Computed values

| Crystal | Case | Method | Remark | Result |
|---|---|---|---|---|
| Si-N bond breaking by HF2⁻(aq) in SiBN modeled as a Si(NH2)3-NHBH2 cluster | 3 further explicit waters, etchant at 1 mol/L, associative path | PBE0-D3(BJ)/SMD//B3LYP-D4 | this method missed its lab check | G(TS1) − G(separated reactants) for Si–F bond formation with H transfer at 25 °C 54.2 kJ/mol; Gibbs free energy of the intermediate (adduct) relative to the separated reactants at 25 °C 46.7 kJ/mol; ΔG‡ of the second TS (Si–N scission with H transfer, 25 °C) measured from the separated reactants 57.0 kJ/mol |
| Si-O hydrolysis step in acidic wet etching of SiO2 (modeled by the Si(OSiH3)F2-OSiH3 cluster) with aqueous H3O⁺ | no further explicit waters, etchant at 1 mol/L, associative path | LC-ωPBE-D3(BJ)/SMD//B3LYP-D4 | this method missed its lab check; with so few waters the separated reactants lie too high, so the etchant seems too reactive | G(TS1) − G(separated reactants) for Si–O bond formation with H transfer at 25 °C 105.5 kJ/mol; Gibbs free energy of the intermediate (adduct) relative to the separated reactants at 25 °C 68.5 kJ/mol; ΔG‡ of the second TS (Si–O scission with H transfer, 25 °C) measured from the separated reactants 100.1 kJ/mol; Gibbs energy ΔG of the post-reactive complex relative to the reactants at infinite separation (25 °C) 47.9 kJ/mol |
| the aqueous cleavage of the Si-O bond of Si(OSiH3)F2-OSiH3 (a cluster model of SiO2) by OH⁻ | 2 further explicit waters, etchant at 1 mol/L, associative path | DLPNO-CCSD(T)/CBS//B3LYP-D4 plus ωB97M-V/SMD solvation | this method missed its lab check | G(TS1) − G(separated reactants) for Si–O bond formation with H transfer at 25 °C 33.1 kJ/mol; Gibbs free energy of the intermediate (adduct) relative to the separated reactants at 25 °C -58.2 kJ/mol; Gibbs free energy of TS2 (Si–O bond cleavage) relative to the separated reactants at 25 °C 3.8 kJ/mol; Gibbs energy ΔG of the post-reactive complex relative to the reactants at infinite separation (25 °C) -51.7 kJ/mol |
| the aqueous cleavage of the Si-H bond of Si-H at a corner of a ten-atom cage cut from silicon and capped with H, as on a (111) face (a cluster model of silicon) by F⁻ with NH4⁺ | 3 further explicit waters, etchant at 1 mol/L, its parts already together, associative path | ωB97M-V/C-PCM//B3LYP-D4 | this method missed its lab check; no saddle was found, so a constrained structure stands in for it; in ωB97M-V/SMD it lies below a neighboring minimum, so is no barrier from that side | ΔG of TS1 for Si-F bond formation at 25 °C with respect to the separate reactants 56.6 kJ/mol |
| the aqueous cleavage of the Si-O bond of Si(CH2OH)(OH)2-OSiH3 (a cluster model of a low-k film or a silane's monolayer) by water | 3 further explicit waters, in pure water, associative path | ωB97M-V/SMD//B3LYP-D4 | this method missed its lab check; in ωB97M-V/SMD it lies below a neighboring minimum, so is no barrier from that side | free energy of activation from the separated reactants to the first transition state at 25 °C (Si–O bond formation with 2 hydrogen transfers) 79.1 kJ/mol; ΔG‡ of the second TS (Si–O scission with H transfer, 25 °C) measured from the separated reactants 78.5 kJ/mol |
| the aqueous cleavage of the Al-N bond of AlCl2(H2O)-NHAl(OH)2(H2O) (a cluster model of AlN) by HCl | 3 further explicit waters, etchant at 1 mol/L, its parts already together, a path on which the metal first binds the new group | ωB97M-V/SMD//B3LYP-D4 | this method missed its lab check; includes the metal's uptake of water; the metal may hold too few waters; forms with a further bridge, which can be much lower, were left out | ΔG of TS1 for Al-Cl bond formation at 25 °C with respect to the separate reactants -10.5 kJ/mol; free energy at 25 °C of the intermediate with the bond unbroken and a new non-aqua ligand on the metal centre, relative to the isolated reactants -21.3 kJ/mol; Gibbs free energy of TS2 (Al–N bond cleavage) relative to the separated reactants at 25 °C 36.6 kJ/mol; Gibbs energy ΔG of the post-reactive complex relative to the reactants at infinite separation (25 °C) -74.9 kJ/mol |
| the aqueous cleavage of the Sc-O bond of Sc(OH)F(H2O)-OSc(OH)2(H2O) (a cluster model of Sc2O3) by HCl | 3 further explicit waters, etchant at 1 mol/L, its parts already together, a path on which the metal first binds the new group | r2SCAN-D4/SMD//B3LYP-D4 | this method missed its lab check; includes the metal's uptake of water; the metal may hold too few waters; forms with a further bridge, which can be much lower, were left out | ΔG of TS1 for Sc-Cl bond formation at 25 °C with respect to the separate reactants -96.2 kJ/mol; free energy at 25 °C of the intermediate with the bond unbroken and a new non-aqua ligand on the metal centre, relative to the isolated reactants -130.3 kJ/mol; Gibbs free energy of TS2 (Sc–O bond cleavage) relative to the separated reactants at 25 °C -83.5 kJ/mol |
| H3PO4-promoted hydrolytic scission of the Si–O bond of SiF2-O in the cyclic cluster SiF2O(SiH2O) modelling strained SiO2, in water | 3 further explicit waters, etchant at 1 mol/L, associative path | PBE0-D3(BJ)/SMD//B3LYP-D4 | this method missed its lab check; no saddle was found, so a constrained structure stands in for it; in ωB97M-V/SMD it lies below a neighboring minimum, so is no barrier from that side | ΔG of TS1 for Si-O bond formation at 25 °C with respect to the separate reactants 25.8 kJ/mol |
| wet-etch step in which aqueous F⁻ breaks the Si-N bond of the SiBN cluster model SiF3-NHBH2 | 3 further explicit waters, etchant at 1 mol/L, associative path | DLPNO-CCSD(T)/CBS//B3LYP-D4 plus ωB97M-V/SMD solvation | this method missed its lab check; no saddle was found, so a constrained structure stands in for it | ΔG of TS1 for Si-F bond formation at 25 °C with respect to the separate reactants 23.9 kJ/mol |
| H3O⁺-mediated Si–N hydrolysis in the SiN_x cluster model Si(NHSiH3)(NH2)2-NH2 in aqueous acid | 3 further explicit waters, etchant at 1 mol/L, associative path | r2SCAN-D4/SMD//B3LYP-D4 | this method missed its lab check | ΔG of TS1 for Si-O bond formation at 25 °C with respect to the separate reactants -8.2 kJ/mol; ΔG of the first intermediate (adduct) vs. separated reactants at 25 °C -24.5 kJ/mol; ΔG of the second intermediate vs. separated reactants (adduct, 25 °C) -15.9 kJ/mol; G(INT3, adduct) − G(separated reactants) at 25 °C -12.7 kJ/mol; G_rel of the 4th intermediate (adduct, 25 °C, separated reactants as reference) -80.3 kJ/mol |
| aq. Br2 oxidation of In(OH)2(H2O)-SbH2 (In-Sb bond, InSb cluster model) | 3 further explicit waters, etchant at 1 mol/L, multistep oxidation | r2SCAN-D4/SMD//B3LYP-D4 | this method missed its lab check; no saddle was found, so a constrained structure stands in for it; includes the metal's uptake of water; the metal may hold too few waters | G(TS1) − G(separated reactants) for Sb–Br formation and Br–Br scission at 25 °C 13.8 kJ/mol |
| the aqueous cleavage of the Si-O bond of Si(OSiH3)3-OH (a cluster model of SiO2) by HO2⁻ (keeping its O-O bond) | 3 further explicit waters, etchant at 1 mol/L, associative path | r2SCAN-D4/SMD//B3LYP-D4 | this method missed its lab check | ΔG of TS1 for Si-O bond formation at 25 °C with respect to the separate reactants 21.8 kJ/mol; ΔG of the first intermediate (adduct) vs. separated reactants at 25 °C 0.1 kJ/mol; relative Gibbs energy of TS2 (hydrogen transfer, 25 °C, separated reactants as zero) 32.9 kJ/mol; ΔG of the second intermediate vs. separated reactants (adduct, 25 °C) 32.0 kJ/mol; relative Gibbs energy of TS3 (Si-O scission, 25 °C, separated reactants = 0) 47.5 kJ/mol |
| Si-Ge bond breaking by HF2⁻(aq) in SiGe modeled as a SiH2(OH)-Ge(SiH3)3 cluster | 3 further explicit waters, etchant at 1 mol/L, associative path | r2SCAN-D4/SMD//B3LYP-D4 | this method missed its lab check; no saddle was found, so a constrained structure stands in for it | ΔG of TS1 for Si-F bond formation at 25 °C with respect to the separate reactants 41.0 kJ/mol |
| aq. H2SO5 oxidation of GeH2(OH)-SiH3 (Ge-Si bond, SiGe cluster model) | 3 further explicit waters, etchant at 1 mol/L, its parts already together, multistep oxidation | ωB97M-V/C-PCM//B3LYP-D4 | this method missed its lab check; in ωB97M-V/SMD it lies below a neighboring minimum, so is no barrier from that side | free energy of activation from the separated reactants to the first transition state at 25 °C (Si–O bond formation with 2 hydrogen transfers) 68.8 kJ/mol |
| H2SO4-assisted hydrolysis of the Si–N bond in the silicon nitride cluster model Si(NHSiH3)2F-NHSiH3 in aqueous solution | 3 further explicit waters, etchant at 1 mol/L, its parts already together, associative path | ωB97M-V/C-PCM//B3LYP-D4 | this method missed its lab check; no saddle was found, so a constrained structure stands in for it | ΔG of TS1 for Si-O bond formation at 25 °C with respect to the separate reactants 35.7 kJ/mol |
| the aqueous cleavage of the Si-Si bond of Si(SiH3)F2-SiH3 (a cluster model of silicon) by HF2⁻ | 1 further explicit water, etchant at 1 mol/L, associative path | DLPNO-CCSD(T)/CBS//B3LYP-D4 plus ωB97M-V/SMD solvation | this method missed its lab check; no saddle was found, so a constrained structure stands in for it; in ωB97M-V/SMD it lies below a neighboring minimum, so is no barrier from that side; with so few waters the separated reactants lie too high, so the etchant seems too reactive | G(TS1) − G(separated reactants) for Si–F bond formation with H transfer at 25 °C 30.8 kJ/mol |
| OH⁻-induced Si–H bond rupture in SiH(SiH3)F-H (a molecular model of silicon) in aqueous media | 3 further explicit waters, etchant at 1 mol/L, associative path | ωB97M-V/SMD//B3LYP-D4 | this method missed its lab check; no saddle was found, so a constrained structure stands in for it | G(TS1) − G(separated reactants) for Si–O bond formation with H transfer at 25 °C 29.1 kJ/mol; Gibbs free energy of TS2 (Si–H bond cleavage) relative to the separated reactants at 25 °C 19.9 kJ/mol |
| H3O⁺-assisted cleavage of the Ge–O bond by HF in water for the GeH(SiH3)2-OH cluster model of SiGe | 3 further explicit waters, etchant at 1 mol/L, its parts already together, associative path | ωB97M-V/SMD//B3LYP-D4 | this method missed its lab check | G(TS1) − G(separated reactants) for Ge–F bond formation with H transfer at 25 °C 7.0 kJ/mol; Gibbs free energy of the intermediate (adduct) relative to the separated reactants at 25 °C 1.8 kJ/mol; Gibbs energy ΔG of the post-reactive complex relative to the reactants at infinite separation (25 °C) 2.5 kJ/mol |
| reaction of aqueous HF with Si(SiH3)3-H (a cluster model of silicon) that breaks the Si-H bond | 2 further explicit waters, etchant at 1 mol/L, associative path | ωB97M-V/SMD//B3LYP-D4 | this method missed its lab check; in ωB97M-V/SMD it lies below a neighboring minimum, so is no barrier from that side | free energy of activation from the separated reactants to the first transition state at 25 °C (Si–F bond formation with 2 hydrogen transfers) 113.2 kJ/mol |
| HF2⁻-mediated Hf–O bond breaking with NH4⁺ participation in the HfO2 model compound Hf(OH)3-OHf(OH)3 in water | 3 further explicit waters, etchant at 1 mol/L, its parts already together, a path on which the metal first binds the new group | PBE0-D3(BJ)/SMD//B3LYP-D4 | this method missed its lab check; no saddle was found, so a constrained structure stands in for it; includes the metal's uptake of water; the metal may hold too few waters; forms with a further bridge, which can be much lower, were left out | ΔG of TS1 for Hf-F bond formation at 25 °C with respect to the separate reactants -56.9 kJ/mol |
| Ge-Si bond breaking by HF2⁻(aq) in SiGe modeled as a Ge(SiH3)(OH)2-SiH3 cluster | 6 further explicit waters, etchant at 1 mol/L, associative path | PBE0-D3(BJ)/SMD//B3LYP-D4 | this method missed its lab check; no saddle was found, so a constrained structure stands in for it | ΔG of TS1 for Ge-F bond formation at 25 °C with respect to the separate reactants 60.4 kJ/mol |
| Ga–P oxidation reaction between HO2⁻ and the Ga(OH)2(H2O)–PH2 molecular cluster model of GaP in aqueous solution | 3 further explicit waters, etchant at 1 mol/L, multistep oxidation | ωB97M-V/SMD//B3LYP-D4 | this method missed its lab check; probably too high, as this functional overestimates saddles with a long O-O bond; includes the metal's uptake of water; the metal may hold too few waters | Gibbs free energy of TS1 relative to the separated reactants (P-O formation, O-O cleavage, 2 H transfers) at 25 °C 61.1 kJ/mol |
| the aqueous cleavage of the Ge-O bond of Ge(OH)3-OSiH3 (a cluster model of SiGe's oxide) by acid hydrolysis with H3O⁺ | 1 further explicit water, etchant at 1 mol/L, associative path | r2SCAN-D4/SMD//B3LYP-D4 | this method missed its lab check; in ωB97M-V/SMD it lies below a neighboring minimum, so is no barrier from that side; with so few waters the separated reactants lie too high, so the etchant seems too reactive | G(TS1) − G(separated reactants) for Ge–O bond formation with H transfer at 25 °C 49.6 kJ/mol; relative Gibbs energy of TS2 (hydrogen transfer, 25 °C, separated reactants as zero) 44.8 kJ/mol |
| the aqueous cleavage of the Si-O bond of Si(OSiH3)2(O⁻)-OSiH3 (a cluster model of SiO2 in an alkali) by acid hydrolysis with H3O⁺ | 3 further explicit waters, etchant at 1 mol/L, associative path | LC-ωPBE-D3(BJ)/SMD//B3LYP-D4 | this method missed its lab check; in ωB97M-V/SMD it lies below a neighboring minimum, so is no barrier from that side | ΔG of TS1 for Si-O bond formation at 25 °C with respect to the separate reactants -11.1 kJ/mol; relative Gibbs energy of TS2 (hydrogen transfer, 25 °C, separated reactants as zero) 4.3 kJ/mol; ΔG(TS3, H transfer) vs. separated reactants at 25 °C 4.7 kJ/mol |